Simulation summary

## a Si vacancy near the interface of Al2O3 on 4H-SiC(0001), 1.4 Å into the 4H-SiC from interface 2, the C face, (000-1), of 4H-SiC against Al2O3, at a site bonded to 4 C
HISS results
remark: one site in one model; shallow levels aren't counted; the defect moves or rebonds away from this site; includes a wider rearrangement of the stack
stable charge with the Fermi level at the VBM of 4H-SiC: 2 e
stable charge with the Fermi level at the CBM of 4H-SiC: 0.00 e

## N on C's site near the interface of nitrided SiO2 on the polar faces of 4H-SiC, Si-face 4H-SiC(0001)/nitrided SiO2 interface 1, 1.4 Å on the 4H-SiC side
TASK results
remark: one site in one model; shallow levels aren't counted
stable charge with the Fermi level at the VBM of 4H-SiC: 1 e
stable charge with the Fermi level at the CBM of 4H-SiC: -1 e